{"formula": "C-doped cubic BN (F-43m) with 1.56% of the N sites substituted (1.3×10²¹ cm⁻³)", "case": "periodic array of neutral dopants, at the undoped r2SCAN lattice, site symmetry 3m, no spin-orbit coupling", "xc": "LAK on r²SCAN geometries", "remark": "not checked against measurements; another form is close in energy, and other methods may prefer it", "calculated centre of gravity of the minority-spin impurity band in the band gap above the top of the valence band [eV]": 0.58, "calculated bottom of the in-gap minority-spin impurity band, measured from the valence band maximum [eV]": 0.30, "calculated minority-spin in-gap impurity band maximum above the valence band edge [eV]": 0.82, "in-gap impurity band (IB) occupancy for minority spin [%]": 0.0, "fraction of the minority-spin in-gap impurity band localized on C [%]": 25, "projection of the spin-down (minority) in-gap impurity band onto the atoms adjacent to C [%]": 20}
{"formula": "In-doped 4H-SiC (P6₃mc, 0.781% of Si sites substituted, 3.8×10²⁰ cm⁻³)", "case": "periodic array of neutral dopants, site beside 4 C (hexagonal), at the undoped r2SCAN lattice, site symmetry 3m, no spin-orbit coupling", "xc": "r²SCAN", "remark": "not checked against measurements; another form is close in energy, and other methods may prefer it; its carriers are neither clearly free nor bound; the valence band edge is ill-defined", "calculated centre of gravity of the minority-spin impurity band in the band gap above the top of the valence band [eV]": 0.10, "calculated bottom of the in-gap minority-spin impurity band, measured from the valence band maximum [eV]": -0.02, "calculated minority-spin in-gap impurity band maximum above the valence band edge [eV]": 0.17, "in-gap impurity band (IB) occupancy for minority spin [%]": 41, "fraction of the minority-spin in-gap impurity band localized on In [%]": 10, "projection of the spin-down (minority) in-gap impurity band onto the atoms adjacent to In [%]": 25}
{"formula": "F-43m AlSb host with silicon incorporated at 1.56% of the aluminum lattice positions (2.7×10²⁰ cm⁻³)", "case": "periodic array of neutral dopants, at the undoped r2SCAN+rVV10 lattice, no spin-orbit coupling", "xc": "TASK on r²SCAN geometries", "remark": "not checked against measurements", "calculated centre of gravity of the minority-spin impurity band in the band gap above the top of the valence band [eV]": 2.03, "calculated bottom of the in-gap minority-spin impurity band, measured from the valence band maximum [eV]": 1.78, "calculated minority-spin in-gap impurity band maximum above the valence band edge [eV]": 2.11, "in-gap impurity band (IB) occupancy for minority spin [%]": 9, "fraction of the minority-spin in-gap impurity band localized on Si [%]": 18, "projection of the spin-down (minority) in-gap impurity band onto the atoms adjacent to Si [%]": 41}
{"formula": "Sb-doped ZnSe (F-43m, 6.25% of Se sites substituted, 1.4×10²¹ cm⁻³)", "case": "periodic array of neutral dopants, at the undoped r2SCAN lattice, no spin-orbit coupling", "xc": "LAK on r²SCAN geometries", "remark": "not checked against measurements; its carriers are neither clearly free nor bound; the valence band edge is ill-defined", "calculated centre of gravity of the minority-spin impurity band in the band gap above the top of the valence band [eV]": 0.36, "calculated bottom of the in-gap minority-spin impurity band, measured from the valence band maximum [eV]": 0.12, "calculated minority-spin in-gap impurity band maximum above the valence band edge [eV]": 0.65, "in-gap impurity band (IB) occupancy for minority spin [%]": 70, "fraction of the minority-spin in-gap impurity band localized on Sb [%]": 40, "projection of the spin-down (minority) in-gap impurity band onto the atoms adjacent to Sb [%]": 20}